At the TASK level, interstitial H near the interface of SiO2 on Si0.5Ge0.5(001) strained to Si (2.1 Å into the Si0.5Ge0.5 from interface 1, bonded to 2 Si at charge +1, bonded to 1 Si at charge -1) (remark: one site in one model; one charge is only metastable; includes a wider rearrangement of the stack; its depth differs with its charge; the same calculation in HSE06 missed its lab check) shows a 0/-1 trap level above the Si0.5Ge0.5 valence band edge of -0.03 eV.
According to r2SCAN meta-GGA, a missing germanium atom near the interface of pseudomorphic Si0.5Ge0.5 on Si(001) (distance into Si0.5Ge0.5 from interface 1: 0.7 Å, first coordination shell of 1 Ge and 3 Si) (remark: one site in one model; a nearby site is lower; a lower state of another sort isn't counted; includes a wider rearrangement of the stack; the same calculation in HSE06 missed its lab check) has a 0/-1 trap level above the Si0.5Ge0.5 valence band edge of 0.17 eV and a -1/-2 trap level above the Si0.5Ge0.5 valence band edge of 0.25 eV.